{"formula": "(110)-oriented ZnIn2GeN4 surface", "sg": "Pmn21", "xc": "r2SCAN+rVV10", "semilocal ionisation potential IP = E_vac − EV [eV]": 5.52, "E_vac − E_CBM (semilocal DFT) [eV]": 4.60}
{"formula": "BaCu3O4", "sg": "Cmmm", "case": "neutral O vacancy, O-rich", "xc": "r2SCAN meta-GGA", "energy of formation [eV]": 2.7}